Calculated properties

Within DD-PBE0 on HSE06 geometries, the Bi_Ge–v_Ge pair in diamond-cubic germanium [Fd-3m] (S = 1/2 center of roughly Cs symmetry in charge state -2, lattice constants from experiment) (remark: probably depends on the cell's size; sensitive to the k-mesh) is found to have a total spin-up minus spin-down population of the Bi atoms of 0.01 electrons and a total spin-up minus spin-down population of the Ge atoms of 0.99 electrons.